## the transition state of the gas-phase ligand exchange NbBr5 + BCl3 → NbBr4Cl + BBrCl2, singlet path, step 2 of 2
ωB97X-D3(BJ) results
B–Br distance (bond formed in the reaction): 1.99 Å
B–Br Mayer BO (bond made in the reaction): 0.99

## the gas-phase ligand exchange BBr3 + SiH(CH3)3 → BHBr2 + SiBr(CH3)3
ωB97X-D3(BJ) results
reacting B-Br bond length in reactant 1: 1.89 Å
B-Br Mayer BO (reacting bond, reactant 1): 1.38
first reactant's Hirshfeld charge on boron: 0.09 e
d(Si–H) of the reacting bond in the second reactant: 1.49 Å
MBO of the reacting Si–H bond in reactant 2: 0.94
Hirshfeld partial charge on the Si atom of the second reactant: 0.36 e

## gas-phase pre-insertion complex of BBr<sub>3</sub> and GeH<sub>2</sub> leading to BBr<sub>2</sub>GeH<sub>2</sub>Br, singlet spin state
ωB97X-D3(BJ) results
scissile B–Br bond distance: 2.09 Å
B–Br Mayer BO (bond cleaved in the reaction): 0.86
B–Ge distance (bond formed in the reaction): 2.59 Å
B–Ge Mayer BO (bond made in the reaction): 0.19
Ge–Br distance (bond formed in the reaction): 2.50 Å
Ge–Br Mayer BO (bond made in the reaction): 0.61